Calculations on Zn2Ge2As3P (space group C2) with r2SCAN meta-GGA yield a zinc phonon band centre of 153 1/cm, a germanium phonon band centre of 193 1/cm, an arsenic phonon band centre of 183 1/cm and a phosphorus phonon band centre of 304 1/cm.

With r2SCAN meta-GGA, we obtain for MgZnSi2P4 (space group #82) a root mean square atomic displacement (P, ∥ c, 298 K) of 0.085 Å and a P RMS displacement ⊥ c at 298 K of 0.082 Å.

Calculations on Fe2Al9 (space group #14) with r2SCAN meta-GGA yield an orientation-averaged linear expansion coefficient α(300 K) of 15.6 10⁻⁶/K, a direction-averaged linear thermal expansivity at room temperature from a full quasi-harmonic calculation of 18.0 10⁻⁶/K, an electronic contribution to the CTE of -0.2 10⁻⁶/K, a Grüneisen parameter γ at room temperature of 1.83, a thermal pressure coefficient at room temperature of 4.5 MPa/K and a volumetric expansion from zero-point vibrations relative to the static lattice of 0.77 % of volume.

Calculations on Ca3Pd2 (space group R-3) with r2SCAN meta-GGA yield an average self-force constant of Ca of 58 N/m and an average self-force constant of Pd of 47 N/m.